{"compound": "2×1-reconstructed Si(001) with a single atomic layer of Ge at the surface, otherwise H-saturated", "system": "reaction SiH2* → Si* + H2(g) (elimination from an adsorbed fragment; the group's H leaves with one of its own H atoms) bridging the two atoms of one dimer (Ge and Ge), 2.36 nm² surface cell", "method": "transition-state theory on ωB97M-V//r2SCAN+rVV10", "remark": "not checked against measurements; a higher saddle may lie on the way", "log10 of the rate constant of crossing the barrier in s⁻¹ (400 °C)": -0.4, "log10 of the rate constant of crossing the barrier in s⁻¹ (600 °C)": 2.6, "log10 of the rate constant of crossing the barrier in s⁻¹ (800 °C)": 4.5, "log10 of the rate constant of crossing the barrier in s⁻¹ (1000 °C)": 5.9}
{"compound": "Si(111), with one H on each top Si atom", "system": "etch step (*Si)Ge(OH)3 + HF(g) + H2O(g) → *SiH + GeF(OH)3(g) + H2O(g) (HF breaking the last Ge-Si back bond, with H2O as the proton's relay), 1.15 nm² cell", "method": "transition-state theory on rev-vdW-DF2//r2SCAN+rVV10", "remark": "r2SCAN+rVV10 missed its lab check on barriers", "log10 of the rate constant of crossing the barrier in s⁻¹ (from the adsorbed state, 25 °C)": -25.2, "log10 of the rate constant of crossing the barrier in s⁻¹ (from the adsorbed state, 250 °C)": -9.4, "log10 of the rate constant of crossing the barrier in s⁻¹ (from the adsorbed state, 600 °C)": -1.0}
{"compound": "pristine α-Al2O3(0001)", "system": "reaction HfCl3* → HfCl2* + Cl* (further dissociation; following HfCl4 → HfCl3* + Cl*; the grafted Hf is bonded to three O of the surface), 1.37 nm² surface cell", "method": "transition-state theory on ωB97M-V//r2SCAN+rVV10", "remark": "not checked against measurements; a lower path may exist", "log10 of the rate constant of crossing the barrier in s⁻¹ (from the start of the path, 100 °C)": -22.0, "log10 of the rate constant of crossing the barrier in s⁻¹ (from the start of the path, 200 °C)": -14.7, "log10 of the rate constant of crossing the barrier in s⁻¹ (from the start of the path, 300 °C)": -9.9, "log10 of the rate constant of crossing the barrier in s⁻¹ (from the start of the path, 400 °C)": -6.5}
{"compound": "α-cristobalite SiO2(101) with 4.9 single silanols per nm²", "system": "reaction O-H* + GeCl4 → O-GeCl3* + HCl (first ligand exchange), 1.63 nm² cell", "method": "transition-state theory on HSE06-D3(BJ)//r2SCAN+rVV10 with a ωB97M-V cluster correction", "remark": "r2SCAN+rVV10 missed its lab check on barriers; a higher saddle may lie on the way", "log10 of the rate constant of crossing the barrier in s⁻¹ (from the adsorbed state, 300 °C)": 4.4, "log10 of the rate constant of crossing the barrier in s⁻¹ (from the adsorbed state, 400 °C)": 5.5}
{"compound": "H-terminated Ge(001)-(2×1) except at the reaction site", "system": "reaction GeH3* + H* → GeH2* + H2(g) (elimination from an adsorbed fragment; the group's H leaves with the other site's H) at the two atoms of one dimer (Ge-GeH3 and Ge-H), 2.56 nm² surface cell", "method": "transition-state theory on HSE06-D3(BJ)//r2SCAN+rVV10 with a ωB97M-V cluster correction", "remark": "not checked against measurements; a lower path may exist; may be too high, as the path was followed without spin", "log10 of the rate constant of crossing the barrier in s⁻¹ (300 °C)": -5.4, "log10 of the rate constant of crossing the barrier in s⁻¹ (400 °C)": -2.5, "log10 of the rate constant of crossing the barrier in s⁻¹ (500 °C)": -0.3}